First-principles data

Mg-doped monoclinic Hf0.5Zr0.5O2 (P21/c) with Mg on 3.12% of cation sites and charge-compensating vacancies on 1.56% of O sites, in-plane lattice fixed to the polar phase's (111) plane at +3% biaxial strain, most stable orientation of this phase, one Zr16Hf15MgO63 special quasirandom structure by r2SCAN+rVV10 -> mean Born effective charge of Mg 2.28 e, mean Born effective charge of Hf 5.16 e, mean Born effective charge of Zr 5.24 e, mean Born effective charge of O -2.59 e